At the r²SCAN ΔSCF level, a Zn atom (with a share of the trapped electrons; neighbours O at 1.90, 1.93, 1.97 and 2.24 Å; nearest metal Ga at 3.19 Å; 2.46 Å from the defect) at an O vacancy (charge 0; the missing O was bonded to 2 In and 2 Zn; nearest metals In at 1.8 Å, In at 2.2 Å, Zn at 2.5 Å and Zn at 2.6 Å) in low-density non-crystalline InGaZnO4 (mass density 5.24 g/cm³) (remark: not checked against measurements; a learned potential made the glass) shows a core-level Zn 2p binding-energy shift (relative to its element's mean in the defect-free film) of 0.33 eV.